Compound  System  Theory  Remark  Result
clean InP(001)-(2×4) with surface heterodimers  neutral B atom on In's site, 2.77 nm² cell  ωB97M-V//r²SCAN+rVV10  r2SCAN+rVV10 missed its lab check  segregation energy from the sixth atomic layer to the top atomic layer (negative if favourable) 0.37 eV; segregation energy from the sixth atomic layer to the second atomic layer (a fourfold site next to two cations) (negative if favourable) 0.27 eV; segregation energy from the sixth atomic layer to the second atomic layer (a threefold site next to one cation) (negative if favourable) 0.14 eV; segregation energy from the sixth atomic layer to the fourth atomic layer (negative if favourable) -0.37 eV
clean InAs(110)  neutral Sb atom on As's site, 1.57 nm² cell  ωB97M-V//r²SCAN+rVV10  r2SCAN+rVV10 missed its lab check  segregation energy from the sixth atomic layer to the top atomic layer (negative if favourable) -0.28 eV; segregation energy from the sixth atomic layer to the second atomic layer (negative if favourable) -0.03 eV; segregation energy from the sixth atomic layer to the third atomic layer (negative if favourable) -0.08 eV; segregation energy from the sixth atomic layer to the fourth atomic layer (negative if favourable) -0.01 eV
H-passivated Si(110)  neutral Ga atom on Si's site, 1.25 nm² cell  HSE06-D3(BJ)//r²SCAN+rVV10  r2SCAN+rVV10 missed its lab check; its electronic state is in doubt  segregation energy from the sixth atomic layer to the top atomic layer (negative if favourable) 0.41 eV; segregation energy from the sixth atomic layer to the second atomic layer (negative if favourable) 0.09 eV; segregation energy from the sixth atomic layer to the third atomic layer (negative if favourable) 0.03 eV; segregation energy from the sixth atomic layer to the fourth atomic layer (negative if favourable) 0.00 eV; segregation energy from the sixth atomic layer to the top atomic layer, with that site's H gone to the gas as ½ H2 (negative if favourable) -0.41 eV
clean GaP (110)  neutral Be atom on Ga's site, 1.25 nm² cell  rev-vdW-DF2//r²SCAN+rVV10  r2SCAN+rVV10 missed its lab check  segregation energy from the sixth atomic layer to the top atomic layer (negative if favourable) 0.22 eV; segregation energy from the sixth atomic layer to the second atomic layer (negative if favourable) 0.14 eV; segregation energy from the sixth atomic layer to the third atomic layer (negative if favourable) 0.00 eV; segregation energy from the sixth atomic layer to the fourth atomic layer (negative if favourable) -0.01 eV
clean GaAs(110), strained by +3.0% in its plane  neutral Al atom on Ga's site, 1.44 nm² cell  RPBE//r²SCAN+rVV10  r2SCAN+rVV10 missed its lab check  segregation energy from the sixth atomic layer to the top atomic layer (negative if favourable) 0.25 eV; segregation energy from the sixth atomic layer to the second atomic layer (negative if favourable) -0.03 eV; segregation energy from the sixth atomic layer to the third atomic layer (negative if favourable) 0.00 eV; segregation energy from the sixth atomic layer to the fourth atomic layer (negative if favourable) 0.00 eV
clean GaAs(110), strained by +3.0% in its plane  neutral Sb atom on As's site, 1.44 nm² cell  RPBE//r²SCAN+rVV10  r2SCAN+rVV10 missed its lab check  segregation energy from the sixth atomic layer to the top atomic layer (negative if favourable) -0.32 eV; segregation energy from the sixth atomic layer to the second atomic layer (negative if favourable) -0.05 eV; segregation energy from the sixth atomic layer to the third atomic layer (negative if favourable) -0.07 eV; segregation energy from the sixth atomic layer to the fourth atomic layer (negative if favourable) -0.01 eV